First-principles data

amorphous 46.4GeO₂-29.8TiO₂-10.5Nb₂O₅-13.3HfO₂ (mol%) was studied in r²SCAN+rVV10 (remark: a learned potential made the glass; this method failed its lab check; its conductivities tend to be low), where its Allen-Feldman thermal conductivity (600 K) equals 0.872 W/(m K).
amorphous Sb23Ag20S50Se7 was studied in r²SCAN+rVV10 (remark: a learned potential made the glass; this method failed its lab check; its conductivities tend to be low), where its Allen-Feldman thermal conductivity (100 K) equals 0.182 W/(m K), its Allen-Feldman thermal conductivity (150 K) equals 0.200 W/(m K), its Allen-Feldman thermal conductivity (200 K) equals 0.208 W/(m K), its Allen-Feldman thermal conductivity (250 K) equals 0.213 W/(m K), its Allen-Feldman thermal conductivity (400 K) equals 0.218 W/(m K) and its Allen-Feldman thermal conductivity (500 K) equals 0.220 W/(m K).
amorphous Hf49Al29Zr22 oxynitride with 45% N was studied in r²SCAN+rVV10 (remark: a learned potential made the glass; this method failed its lab check; its conductivities tend to be low), where its Allen-Feldman thermal conductivity (100 K) equals 0.372 W/(m K), its Allen-Feldman thermal conductivity (150 K) equals 0.527 W/(m K), its Allen-Feldman thermal conductivity (200 K) equals 0.649 W/(m K), its Allen-Feldman thermal conductivity (250 K) equals 0.741 W/(m K), its Allen-Feldman thermal conductivity (400 K) equals 0.898 W/(m K) and its Allen-Feldman thermal conductivity (500 K) equals 0.949 W/(m K).
amorphous Si57H43 at 1.769 g/cm³ was studied in r²SCAN+rVV10 (remark: a learned potential made the glass; this method failed its lab check; its conductivities tend to be low), where its Allen-Feldman thermal conductivity (600 K) equals 0.463 W/(m K).
Within r²SCAN+rVV10, a-Ge₃₂Si₂₉Te₃₉ (remark: a learned potential made the glass; this method failed its lab check; its conductivities tend to be low) is found to have a Allen-Feldman thermal conductivity (100 K) of 0.149 W/(m K), a Allen-Feldman thermal conductivity (150 K) of 0.160 W/(m K), a Allen-Feldman thermal conductivity (200 K) of 0.165 W/(m K), a Allen-Feldman thermal conductivity (250 K) of 0.167 W/(m K), a Allen-Feldman thermal conductivity (400 K) of 0.170 W/(m K) and a Allen-Feldman thermal conductivity (500 K) of 0.171 W/(m K).
Within r²SCAN+rVV10, a-Ge₁₇Sb₁₁Te₇₂ (remark: a learned potential made the glass; this method failed its lab check; its conductivities tend to be low) is found to have a Allen-Feldman thermal conductivity (600 K) of 0.133 W/(m K).
Within r²SCAN+rVV10, amorphous Sn58In24Mg18 oxide (remark: a learned potential made the glass; this method failed its lab check; its conductivities tend to be low) is found to have a Allen-Feldman thermal conductivity (100 K) of 0.441 W/(m K), a Allen-Feldman thermal conductivity (150 K) of 0.599 W/(m K), a Allen-Feldman thermal conductivity (200 K) of 0.710 W/(m K), a Allen-Feldman thermal conductivity (250 K) of 0.787 W/(m K), a Allen-Feldman thermal conductivity (400 K) of 0.907 W/(m K) and a Allen-Feldman thermal conductivity (500 K) of 0.943 W/(m K).
Within r²SCAN+rVV10, a-C₈₅Si₉N₆ (ρ = 3.176 g/cm³) (remark: a learned potential made the glass; the glass is under strong stress; this method failed its lab check; its conductivities tend to be low) is found to have a Allen-Feldman thermal conductivity (100 K) of 0.435 W/(m K), a Allen-Feldman thermal conductivity (150 K) of 0.813 W/(m K), a Allen-Feldman thermal conductivity (200 K) of 1.19 W/(m K), a Allen-Feldman thermal conductivity (250 K) of 1.53 W/(m K), a Allen-Feldman thermal conductivity (400 K) of 2.25 W/(m K) and a Allen-Feldman thermal conductivity (500 K) of 2.54 W/(m K).